First-principles data

## initially bare AlN(10-10), after replacing 4.3 N per nm² by 3 Cl each, reaction N(surface) + 3 HCl(g) → 3 Cl(surface) + NH3(g), 0.93 nm² cell
rev-vdW-DF2//r2SCAN+rVV10 results
remark: not checked against measurements; a rebuilt layer, which a real surface needn't reach
coverage-averaged reaction energy, 0 → this coverage: -3.42 eV
mean reaction energy between 3.2 nm⁻² and this coverage: -1.73 eV

## initially clean RuAl(110) after adsorption of 16.0 S atoms per nm², reaction H2S(g) → S(surface) + H2(g), 1.00 nm² cell
rev-vdW-DF2//r2SCAN+rVV10 results
remark: r2SCAN+rVV10 missed its lab check; a rebuilt layer, which a real surface needn't reach; r2SCAN+rVV10's magnetism here may be an artefact
coverage-averaged reaction energy, 0 → this coverage: -1.23 eV

## initially clean NiAl(110) after adsorption of 8.7 O atoms per nm², reaction O(g) → O(surface), 0.92 nm² cell
r2SCAN+rVV10 results
remark: this method missed its lab check; a rebuilt layer, which a real surface needn't reach; r2SCAN+rVV10's magnetism here may be an artefact
coverage-averaged reaction energy, 0 → this coverage: -6.65 eV

## initially bare m-HfO₂(-111) at an oxygen replacement density of 5.3 nm⁻², with 2 Br taking the place of each O, reaction O(surface) + 2 HBr(g) → 2 Br(surface) + H2O(g), 1.31 nm² cell
r2SCAN+rVV10 results
remark: not checked against measurements; a rebuilt layer, which a real surface needn't reach
coverage-averaged reaction energy, 0 → this coverage: -0.97 eV
mean reaction energy between 3.1 nm⁻² and this coverage: 0.23 eV

## Cl adsorbed on clean Ag(100), coverage 6.0 nm⁻², reaction HCl(g) → Cl(surface) + 1/2 H2(g), 1.33 nm² cell
rev-vdW-DF2//r2SCAN+rVV10 results
remark: r2SCAN+rVV10 missed its lab check
coverage-averaged reaction energy, 0 → this coverage: -0.90 eV

## rearranged bare β-Ga₂O₃(010) after HCl adsorption to a coverage of 15.3 nm⁻², reaction HCl(g) → HCl(surface, split or whole), 1.37 nm² cell
rev-vdW-DF2//r2SCAN+rVV10 results
remark: not checked against measurements; a rebuilt layer, which a real surface needn't reach
coverage-averaged reaction energy, 0 → this coverage: -0.96 eV
mean reaction energy between 10.2 nm⁻² and this coverage: -0.17 eV

## hydroxylated (0001) face of hexagonal-phase La₂O₃ in a rearranged configuration with OH, after exchanging 7.5 OH per square nanometer for bromine, reaction OH(surface) + HBr(g) → Br(surface) + H2O(g), 1.20 nm² cell
r2SCAN+rVV10 results
remark: not checked against measurements; a rebuilt layer, which a real surface needn't reach
coverage-averaged reaction energy, 0 → this coverage: -0.82 eV
mean reaction energy between 5.0 nm⁻² and this coverage: -0.59 eV

## Cl-exchanged Si(111):H (one H per top Si atom) with 5.2 H per nm² converted to Cl, reaction H(surface) + 1/2 Cl2(g) → Cl(surface) + 1/2 H2(g), 1.15 nm² cell
HSE06//r2SCAN+rVV10 results
remark: r2SCAN+rVV10 missed its lab check on metals
coverage-averaged reaction energy, 0 → this coverage: -1.59 eV